Computed values

| crystal | system | method | remark | log10(θ) at adsorption-desorption equilibrium for the intact molecule, 250 °C, reactions ignored |
|---|---|---|---|---|
| methylated amorphous SiO2 with 2.8 Si-CH3/nm² and 1.4 OH/nm² (model of SiOCH) | dichlorobis(cyclopentadienyl)hafnium adsorbed, A = 1.45 nm², P = 10 Pa | transition-state theory on optB88-vdW//r2SCAN+rVV10 | not checked against measurements; one patch of a glass that a learned potential made; the slab may have a lower form | -4.9 |